Calculated properties

nitrided SiO2 on 4H-SiC(11-20), added C atom (bonded to 4 C at 1.65 to 1.67 Å; 6.8 Å into the 4H-SiC from the interface) at C on Si's site (charge 0; 6.8 Å into the 4H-SiC from the interface) in a stack | HSE06 (remark: one small model of the interface) | intrinsic-atomic-orbital (IAO) charge of C (ground state): 0.10 e